DFT results

A Ga atom (bonded to 4 O; 2.68 Å from the defect) at interstitial H (charge -1; as H on metal; nearest metals In at 1.8 Å, Ga at 2.7 Å, Zn at 2.8 Å, Ga at 3.1 Å and In at 3.3 Å) in low-density a-InGaZnO4 (ρ = 4.75 g/cm³) was studied in LAK on r2SCAN geometries (remark: such values missed their lab check; a learned potential made the glass; usually not the lowest form at this charge), where its ⁷¹Ga quadrupolar coupling constant C_Q equals -14.4 MHz.